VMo$_2$ (space group I4/mmm, #139)
functional: PET-OMat-S (machine-learned potential)
volume: 14.9 Å³ per atom

V$_2$NiSi (space group P4/mmm, #123)
functional: r2SCAN meta-GGA
density of states within about 0.2 eV of the Fermi level: 0.775 states/eV per atom
mean Fermi velocity: 3.226 10⁵ m/s

Na2LiH2At (space group I4/mmm)
functional: DFT (PBEsol)
mean electronic relative permittivity: 4.284
long-wavelength refractive index (mean over directions): 2.070
birefringence (extraordinary less ordinary index): -0.068

BaN2 (space group C2/c), on the lattice of RaN2
functional: r²SCAN+SOC
theoretical band gap: 0.00 eV

Cs$_2$HgPbSe$_4$ (space group I$\bar{4}$, #82)
functional: DD-r²SCANH
theoretical band gap: 1.45 eV

ZrTaNb4N6 (space group P-6m2)
functional: PET-MAD-S 1.6 (machine-learned potential)
energy of formation: -1.43 eV per atom

Ni$_2$B (space group I4/mcm, #140), at 6 GPa
functional: HSE06 hybrid DFT
theoretical band gap: 0.00 eV
experiment: Ni2B (I4/mcm) at ambient pressure: band gap = 0 eV (metallic, no gap)

ScAg$_2$Si$_2$ (space group I4/mmm, #139)
functional: HSE06 hybrid DFT
energy of formation: -0.25 eV per atom

moganite (SiO2) (space group C2/c), +1% biaxial strain in the (010) plane
functional: HISS
theoretical band gap: 8.80 eV
experiment: unstrained SiO2 (phase not stated): band gap = 9.0 eV (indirect)

Mg2ZnO3 (space group Immm)
functional: DFT (PBEsol)
energy of formation: -2.31 eV per atom

Mg4ZnSe5 (space group R3m), -1.5% uniaxial strain along [1-100]
functional: HSE06 hybrid DFT
lattice constant a: 4.131 Å
lattice constant c: 51.36 Å
density: 3.619 g/cm³
mean distance to the nearest neighbour: 2.534 Å
shortest distance from Mg to its first shell of neighbours: 2.551 Å
longest distance from Mg to its first shell of neighbours: 2.581 Å

AgAl$_4$ (space group C2/m, #12), on the lattice of AgZn4
functional: HSE06 hybrid DFT
density of states within about 0.2 eV of the Fermi level: 0.290 states/eV per atom